Calculated properties

An unsupported nanowire of diameter 1.07 nm with its axis along [001], made of nickel monosilicide (NiSi) (Pnma, no. 62) (42 atoms per unit cell, composition Ni21Si21) was studied in r2SCAN, where its broken-bond fraction of the ideal bulk-truncated structure (bulk bonds ≤ 2.72 Å) equals 22 % and its fraction of undercoordinated atoms in the ideal bulk-cut structure equals 62 %.